Calculated properties

[r2SCAN] VIr4Ga3 (No. 139): ρλ product along the least favorable axis = 48.1 ×10⁻¹⁶ Ω m², spin polarization P of the electric current = -18 %